First-principles data

Sn incorporated on the Ta sublattice in Ta2O5 (tantalum pentoxide) in Cmmm (with 25% tin) was studied in r²SCAN, where its lattice parameter along the a axis equals 3.872 Å, its b-axis length equals 13.12 Å, its lattice parameter c equals 3.885 Å, its average distance from the dopant site to its 6 nearest neighbors equals 2.047 Å and its change in cell volume per atom equals 2.264 %.
Within GGA-PBEsol, Co3Cu2Ru in Amm2 is found to have a lattice parameter along the a axis of 4.058 Å, a b-axis length of 2.518 Å and a lattice parameter c of 13.17 Å.